Computed values

1. TaMo(110) (Pmmm, orthorhombic), 11.7 Å slab: DFT-r2SCAN electronic density of states near the Fermi level (within about 0.2 eV) 0.701 states/eV per atom
2. LaRhPdGa2(100) (P4/nmm, tetragonal), 8.7 Å slab: DFT-PBEsol electronic density of states near the Fermi level (within about 0.2 eV) 0.751 states/eV per atom
3. Ru5RhPt2(11-20) (P3m1, trigonal), 5.4 Å slab: DFT-r2SCAN electronic density of states near the Fermi level (within about 0.2 eV) 1.374 states/eV per atom
4. Zr2Zn3 (P4/mbm): DFT-PBEsol electronic density of states near the Fermi level (within about 0.2 eV) 0.387 states/eV per atom
5. TaCuZn2(110) (P4mm, tetragonal), 5.9 Å slab: HISS+SOC electronic density of states near the Fermi level (within about 0.2 eV) 0.355 states/eV per atom
6. Ti2RuSi2(100) (P4/mbm, tetragonal), 12.3 Å slab: DFT-PBEsol electronic density of states near the Fermi level (within about 0.2 eV) 0.706 states/eV per atom
7. Li3OsO4(010) (C2/m, monoclinic), 7.2 Å slab: DFT-HSE06 (remark: not the ground state) electronic density of states near the Fermi level (within about 0.2 eV) 0.153 states/eV per atom, spin polarization ratio near the Fermi energy -11.26 %, largest on-site spin moment 1.368 Bohr magnetons
8. Pb2CGe (R3m, rhombohedral): DFT (LDA) electronic density of states near the Fermi level (within about 0.2 eV) 0.248 states/eV per atom, Fermi-surface average of v_F 5.554 10⁵ m/s
9. Mg2Ir3Sb (P-3m1): MS0 (remark: doubtful: the average over energy may be far from the value at the Fermi level itself, and can even change the other way) electronic density of states near the Fermi level (within about 0.2 eV) 0.473 states/eV per atom
10. TiVSi4(001) (C2/m, monoclinic), 7.1 Å slab: DFT-HSE06 electronic density of states near the Fermi level (within about 0.2 eV) 0.248 states/eV per atom
11. CaLaSe2 (I41/amd, tetragonal): DFT-HSE06 electronic density of states near the Fermi level (within about 0.2 eV) 0.333 states/eV per atom
12. Mn2VS4 (C2/m, monoclinic): DFT-HSE06 electronic density of states near the Fermi level (within about 0.2 eV) 0.233 states/eV per atom, spin polarization ratio near the Fermi energy 100 %, largest on-site spin moment 4.313 Bohr magnetons
13. BaPt2Al2 (I4/mmm), (100) surface, 8.5 Å film: DFT-r2SCAN (remark: doubtful) electronic density of states near the Fermi level (within about 0.2 eV) 0.459 states/eV per atom
14. Ge2Te3 (P-31m, trigonal), 2D sheet, 2L: rVV10 (remark: doubtful) electronic density of states near the Fermi level (within about 0.2 eV) 0.473 states/eV per atom
15. RuCu(11-20) (P-6m2, hexagonal), 6.5 Å slab: DFT-PBEsol electronic density of states near the Fermi level (within about 0.2 eV) 0.987 states/eV per atom
16. BaRh2GeP, (100)-oriented film, ca. 8 Å thick, outermost rhodium exchanged for cobalt: DFT-PBEsol electronic density of states near the Fermi level (within about 0.2 eV) 0.409 states/eV per atom
17. ScHfN2(11-20) (R-3m, rhombohedral), 4.8 Å slab: DFT-PBEsol electronic density of states near the Fermi level (within about 0.2 eV) 0.500 states/eV per atom
18. layered perovskite Sr2RuO4 (I4/mmm), (001) surface, 12.7 Å film: DFT-PBEsol electronic density of states near the Fermi level (within about 0.2 eV) 0.495 states/eV per atom
19. YZr5In6(001) (Immm, orthorhombic), 13.4 Å slab: DFT-HSE06 electronic density of states near the Fermi level (within about 0.2 eV) 0.637 states/eV per atom
20. Ru3RhAl4(100) (I4/mmm, tetragonal), 4.2 Å slab: DFT-r2SCAN electronic density of states near the Fermi level (within about 0.2 eV) 1.037 states/eV per atom
21. MgInVCl6(11-20) (P312, trigonal), 12.6 Å slab: optB88-vdW electronic density of states near the Fermi level (within about 0.2 eV) 0.456 states/eV per atom, spin polarization ratio near the Fermi energy 100 %, largest on-site spin moment 2.064 Bohr magnetons
22. SmB2C2 (P4/mbm), (101) surface, 6.1 Å film: DFT-PBEsol electronic density of states near the Fermi level (within about 0.2 eV) 1.736 states/eV per atom, spin polarization ratio near the Fermi energy 93.01 %, largest on-site spin moment 5.419 Bohr magnetons
23. Mn2Fe5Co (P-6m2), (11-20) surface, 6.1 Å film: DFT-PBEsol (remark: doubtful) electronic density of states near the Fermi level (within about 0.2 eV) 1.259 states/eV per atom, spin polarization ratio near the Fermi energy 5.37 %, largest on-site spin moment 2.814 Bohr magnetons
24. V4ZnC2S(11-20) (P-6m2, hexagonal), 6.0 Å slab: DFT-PBEsol electronic density of states near the Fermi level (within about 0.2 eV) 0.895 states/eV per atom
25. WAs (I41md), (110) surface, 4.7 Å film: DFT-r2SCAN electronic density of states near the Fermi level (within about 0.2 eV) 0.408 states/eV per atom
26. Ti3In(111) (Pm-3m, cubic), 9.5 Å slab: DFT-PBEsol electronic density of states near the Fermi level (within about 0.2 eV) 1.642 states/eV per atom
27. TiMo3(010) (Immm, orthorhombic), 6.6 Å slab: DFT (LDA) electronic density of states near the Fermi level (within about 0.2 eV) 1.324 states/eV per atom
28. IrCo2(001) (C2/m, monoclinic), 11.6 Å slab: GAM electronic density of states near the Fermi level (within about 0.2 eV) 1.097 states/eV per atom, spin polarization ratio near the Fermi energy -58.73 %, largest on-site spin moment 1.996 Bohr magnetons
29. AlBiS2(010) (P2/c, monoclinic), 10.5 Å slab: TASK electronic density of states near the Fermi level (within about 0.2 eV) 0.091 states/eV per atom
30. MgCu3Zn2 (P63/mmc), (10-10) surface, 7.2 Å film: DFT-r2SCAN electronic density of states near the Fermi level (within about 0.2 eV) 0.273 states/eV per atom
31. Cu4Al, (110) film, about 12 Å thick ({210} on the underlying cubic axes), with Pt for the outermost Cu: DFT-PBEsol electronic density of states near the Fermi level (within about 0.2 eV) 0.334 states/eV per atom
32. AuGa (Pnma, orthorhombic): DFT-r2SCAN electronic density of states near the Fermi level (within about 0.2 eV) 0.218 states/eV per atom